Computed values

Formula & Space group & Case & Theory & Remark & Result \\
\hline
Ni₅GeSi & P4/mmm & point defect Al_{Ge}, 1 out of 4 & DFT (LDA) & - & DOS within ~0.4 eV of E_F 0.611 states/eV per atom \\
Bi₄Se₃SCl₄ & Pm & - & r2SCAN+D3(BJ) & - & harmonic mean of the directional hole effective masses 1.472 m_e \\
Sr2Ca2Au & C2/m & neutral Ca vacancy (site 2 of 2), 30-atom cell, from the pure elements & PET-MAD-S 1.6 (machine-learned potential) & doubtful: a label or description may not fit the structure that was computed & ΔE_f 1.0 eV \\
CuTl2PbN6O12 & Fmmm & neutral Cu-on-Tl antisite, 44-atom cell & DFT-PBEsol & - & maximum local spin moment 0.432 μ_B \\